Calculated properties

Q: What does PBEsol on HSE06 geometries give for N on O's site next to N on O's site in bixbyite In2O3 (Ia-3) (charge +1, spin 1/2, about C2 symmetry, nucleus: In with 5 O at 2.17 to 2.20 Å and 1 N at 2.28 Å, 2.28 Å from the atom with the most spin, mean of 2 alike) (remark: rough, as it's sensitive to the k-mesh; the isotropic part lacks core polarization)?
A: The ¹¹⁵In isotropic hyperfine constant is -25.2 MHz and the ¹¹⁵In dipolar hyperfine coupling T (A∥ = A_iso + 2T) is 4.99 MHz.

Task: estimate the DD-PBE0 on HSE06 geometries result for V_In in IGZO (P2/m, no. 10) (Ga and Zn ordered in rows, charge -1, spin 1, on the In site with 6 O at a mean 2.19 Å, about C2h symmetry, nucleus: In with 6 O at 2.12 to 2.28 Å, 3.98 Å from the atom with the most spin, mean of 2 alike) (remark: this charge is never the stable one; the isotropic part lacks core polarization).
Answer: ¹¹⁵In isotropic hyperfine constant -2.87 MHz and ¹¹⁵In dipolar hyperfine coupling T (A∥ = A_iso + 2T) -0.13 MHz